We ran r2SCAN on Zn substituting for Si in Lu2SiO5 in P21/c (1 in 4) and found that its total spin magnetic moment of the cell is 2 μ_B and its highest spin magnetic moment among all atomic sites is 0.524 μ_B.
When neutral gallium on the phosphorus site (site 2 of 5) in rhombohedral Ga8P5As3 in R3m (supercell of 48 atoms) is calculated with LDA (remark: doubtful: the moment doesn't fit the electron count, so bands are partly filled on this k-mesh), the total spin magnetic moment of the cell is 0.796 μ_B and the highest spin magnetic moment among all atomic sites is 0.087 μ_B.
When neutral chromium on the aluminum site in orthorhombic ZnCrAlS4 in Imma (supercell of 28 atoms) is calculated with vdW-DF-cx, the total spin magnetic moment of the cell is 15 μ_B and the highest spin magnetic moment among all atomic sites is 3.018 μ_B.
We ran r2SCAN on a manganese-for-boron substitution in c-boron nitride (1 in every 27 substituted) and found that its total spin magnetic moment of the cell is 4 μ_B.
When a zinc-for-nickel substitution in wolframite-type nickel molybdate in P2/c (1 in every 4 substituted) is calculated with PBEsol (remark: not the ground state), the total spin magnetic moment of the cell is 6 μ_B and the highest spin magnetic moment among all atomic sites is 1.480 μ_B.
When a tantalum-for-indium substitution in chalcopyrite copper indium telluride (1 in every 8 substituted) is calculated with LDA, the total spin magnetic moment of the cell is 1.926 μ_B and the highest spin magnetic moment among all atomic sites is 1.361 μ_B.
We ran PBEsol on C substituting for N (next to 2 Ge and 1 Hf) in HfGeN2O in Cm (1 in 14) (remark: doubtful: it relaxed to a cell whose proportions differ from the given one's by over 8%) and found that its total spin magnetic moment of the cell is 1 μ_B and its highest spin magnetic moment among all atomic sites is 0.508 μ_B.
We ran r2SCAN+rVV10 on a neutral magnesium-site vacancy in rhombohedral Mg2Y3CrS8 in R-3m (supercell of 28 atoms) and found that its total spin magnetic moment of the cell is 4.035 μ_B and its highest spin magnetic moment among all atomic sites is 2.935 μ_B.
When a manganese-for-yttrium substitution in rhombohedral Y3ScO6 in R-3 (8.33% Mn doping) is calculated with r2SCAN, the total spin magnetic moment of the cell is 4 μ_B and the highest spin magnetic moment among all atomic sites is 3.491 μ_B.
When a neutral indium-site vacancy in orthorhombic indium arsenate in Cmcm (supercell of 36 atoms) is calculated with r2SCAN (remark: doubtful), the total spin magnetic moment of the cell is 1 μ_B.
We ran PBEsol on a selenium-for-chlorine substitution in trigonal KAgRuCl6 in P312 (5.56% Se doping) and found that its total spin magnetic moment of the cell is 5 μ_B and its highest spin magnetic moment among all atomic sites is 1.040 μ_B.
When a mercury-for-aluminum substitution in tetragonal AgZn2AlS4 in I-42m (1 in every 4 substituted) is calculated with PBEsol (remark: doubtful), the total spin magnetic moment of the cell is 0.324 μ_B and the highest spin magnetic moment among all atomic sites is 0.041 μ_B.